Formula, Symmetry, Theory, Result, lab value
TaTe3, Cmcm, optB86b-vdW, density ρ 8.83 g/cm³; decomposition energy (negative if stable) 1 meV per atom; total density of states (TDOS) at EF 0.47 per eV per atom, -
niobium subnitride, P-3m1, rev-vdW-DF2, density ρ 8.11 g/cm³; decomposition energy (negative if stable) 127 meV per atom; total density of states (TDOS) at EF 0.40 per eV per atom, "Nb2N (hexagonal, P63/mmc): density = 8.31 g/cm³ (theoretical (X-ray) density)"
Ho4Sb3Te, Pmmm, r2SCAN+rVV10, density ρ 8.32 g/cm³; decomposition energy (negative if stable) 2 meV per atom; total density of states (TDOS) at EF 0.23 per eV per atom, -
Bi4SrS7, Cm, r2SCAN+rVV10, density ρ 6.02 g/cm³; decomposition energy (negative if stable) 36 meV per atom; crystal binding energy relative to isolated atoms 3.57 eV per atom, -
fluorite cadmium difluoride, -, rev-vdW-DF2, density ρ 6.26 g/cm³; decomposition energy (negative if stable) -777 meV per atom, "density = 6.382 g/cm³ (293 K, given as specific gravity)"
ZnBi4O9, P2/c, r2SCAN meta-GGA, density ρ 8.60 g/cm³; decomposition energy (negative if stable) 64 meV per atom; crystal binding energy relative to isolated atoms 3.67 eV per atom, -
Ti3GeN2, P63/mmc, r2SCAN meta-GGA, density ρ 5.83 g/cm³; decomposition energy (negative if stable) 22 meV per atom; crystal binding energy relative to isolated atoms 6.09 eV per atom; total density of states (TDOS) at EF 0.42 per eV per atom, -
SnCdCuAgS4, I-4, r2SCAN meta-GGA, density ρ 4.84 g/cm³; decomposition energy (negative if stable) 5 meV per atom; crystal binding energy relative to isolated atoms 3.36 eV per atom, -
BiAsTe3, P21/m, r2SCAN+rVV10, density ρ 6.74 g/cm³; decomposition energy (negative if stable) 56 meV per atom; crystal binding energy relative to isolated atoms 2.70 eV per atom, -
CoSb3, Im-3, r2SCAN+rVV10, density ρ 7.68 g/cm³; decomposition energy (negative if stable) -67 meV per atom; crystal binding energy relative to isolated atoms 3.50 eV per atom, density = 7.64 g/cm³ (skutterudite)
Cu2CaO4, I41/a, r2SCAN+U+rVV10, density ρ 5.08 g/cm³; decomposition energy (negative if stable) -49 meV per atom, -
Au2PdBa6, Pnnm, r2SCAN meta-GGA, density ρ 5.09 g/cm³; decomposition energy (negative if stable) -6 meV per atom; crystal binding energy relative to isolated atoms 3.11 eV per atom; total density of states (TDOS) at EF 0.63 per eV per atom, -
Ti8C3N4, C2/m, r2SCAN meta-GGA, density ρ 5.08 g/cm³; decomposition energy (negative if stable) 26 meV per atom; crystal binding energy relative to isolated atoms 6.80 eV per atom; total density of states (TDOS) at EF 0.26 per eV per atom, -
Ca2La2MgTi3O12, P1, r2SCAN meta-GGA, density ρ 5.08 g/cm³; decomposition energy (negative if stable) 14 meV per atom; crystal binding energy relative to isolated atoms 6.58 eV per atom, -
Ru2Sc3Li, P-3m1, r2SCAN meta-GGA, density ρ 5.62 g/cm³; decomposition energy (negative if stable) 52 meV per atom; crystal binding energy relative to isolated atoms 4.79 eV per atom; total density of states (TDOS) at EF 0.51 per eV per atom, -
perfluoropentacene (tetradecafluoropentacene), -, r2SCAN+D4, density ρ 2.28 g/cm³; decomposition energy (negative if stable) 307 meV per atom, -
Ru2CrSn, Fm-3m, r2SCAN meta-GGA, density ρ 10.43 g/cm³; decomposition energy (negative if stable) -81 meV per atom; crystal binding energy relative to isolated atoms 4.96 eV per atom; total density of states (TDOS) at EF 0.04 per eV per atom, -
ordered In0.5Al0.5Sb, P-4m2, r2SCAN+rVV10, density ρ 5.04 g/cm³; decomposition energy (negative if stable) 8 meV per atom; crystal binding energy relative to isolated atoms 3.21 eV per atom, -
Nb2InC MAX phase, P63/mmc, r2SCAN meta-GGA, density ρ 8.21 g/cm³; decomposition energy (negative if stable) -48 meV per atom; crystal binding energy relative to isolated atoms 6.24 eV per atom; total density of states (TDOS) at EF 0.42 per eV per atom, density = 8.3 g/cm³ (theoretical density from lattice parameters)
brannerite-type magnesium metavanadate, -, r2SCAN meta-GGA, density ρ 3.65 g/cm³; decomposition energy (negative if stable) 13 meV per atom; crystal binding energy relative to isolated atoms 5.78 eV per atom, -
Sn2HgMgP4, I-4, r2SCAN meta-GGA, density ρ 4.83 g/cm³; decomposition energy (negative if stable) 36 meV per atom; crystal binding energy relative to isolated atoms 2.99 eV per atom, -
Ni2TeO3Cl2, P21/m, r2SCAN+U+rVV10, density ρ 4.69 g/cm³; decomposition energy (negative if stable) 18 meV per atom, -
BiRbS2, R-3m, r2SCAN+rVV10, density ρ 5.25 g/cm³; decomposition energy (negative if stable) -54 meV per atom; crystal binding energy relative to isolated atoms 3.32 eV per atom, -
InZnON, P3m1, r2SCAN meta-GGA, density ρ 6.28 g/cm³; decomposition energy (negative if stable) 60 meV per atom; crystal binding energy relative to isolated atoms 3.68 eV per atom, -
Ga4Mg2Si5O18, Cccm, r2SCAN meta-GGA, density ρ 3.12 g/cm³; decomposition energy (negative if stable) 21 meV per atom; crystal binding energy relative to isolated atoms 5.77 eV per atom, -
MgLaSi2, I41/amd, r2SCAN+rVV10, density ρ 4.24 g/cm³; decomposition energy (negative if stable) -33 meV per atom; crystal binding energy relative to isolated atoms 4.56 eV per atom; total density of states (TDOS) at EF 0.22 per eV per atom, -
Ba5Bi2O2, P4/mmm, r2SCAN+rVV10, density ρ 6.19 g/cm³; decomposition energy (negative if stable) 42 meV per atom; crystal binding energy relative to isolated atoms 4.37 eV per atom, -
indium selenobromide, P21/c, r2SCAN+rVV10, density ρ 5.32 g/cm³; decomposition energy (negative if stable) -25 meV per atom; crystal binding energy relative to isolated atoms 3.11 eV per atom, "InSeBr (CdCl2 type, R-3m): density = 5.11 g/cm³ (experimental density, not X-ray)"
stannite GaZn2CuSe4, I-42m, r2SCAN meta-GGA, density ρ 5.41 g/cm³; crystal binding energy relative to isolated atoms 3.18 eV per atom, -
Ti4CN3, Cmmm, r2SCAN meta-GGA, density ρ 5.29 g/cm³; decomposition energy (negative if stable) 2 meV per atom; crystal binding energy relative to isolated atoms 6.82 eV per atom; total density of states (TDOS) at EF 0.36 per eV per atom, -
BiLaO3, R3c, r2SCAN+rVV10, density ρ 7.93 g/cm³; decomposition energy (negative if stable) 76 meV per atom; crystal binding energy relative to isolated atoms 5.57 eV per atom, -
Bi3NdO4Cl4, Pmm2, HSE06 hybrid DFT, density ρ 6.90 g/cm³; decomposition energy (negative if stable) -9 meV per atom, -